Calculated properties

| Formula | Symmetry | Case | Method | Remark | Result |
|---|---|---|---|---|---|
| Sc3InAl2N6 | C2 | neutral Al vacancy (site 2 of 2), 36-atom cell | DFT (PBEsol) | doubtful: the moment doesn't fit the electron count, so bands are partly filled on this k-mesh | net spin moment of the cell 1.99 μB; largest spin moment on one atom 0.209 μB |
| PtCu | P4/mmm, tetragonal | neutral H interstitial defect, in the platinum-rich limit, using a cell of 24 atoms | PET-MAD-S 1.6 (machine-learned potential) | - | formation energy 0.51 eV |
| hexagonal Laves phase VBe2 | - | - | DFT (PBEsol) | doubtful | density of states within about 0.4 eV of the Fermi level 0.691 states/eV per atom |
| Ni2CuAl3 | Cmmm | neutral Cu vacancy, 24-atom cell, from the pure elements | DFT (PBEsol) | - | formation energy 0.38 eV |